SrZnSb₂ in Pnma was studied in r2SCAN meta-GGA, where its E_f equals -0.69 eV/atom.

Within HSE06 hybrid DFT, ScVO₃ in Ibca is found to have a wavenumber of the most intense infrared band calculated with HSE06 of 409 1/cm, an integrated molar absorption coefficient of the strongest IR line at the HSE06 level of 909 km/mol per formula unit, a total IR intensity per unit volume (HSE06) of 88.54 km/mol per Å³, a relative contribution of the most intense peak to the total infrared intensity at the HSE06 level of 19 % and a frequency of the highest optical mode at Γ calculated with the HSE06 hybrid functional, neglecting LO–TO splitting of 696 1/cm.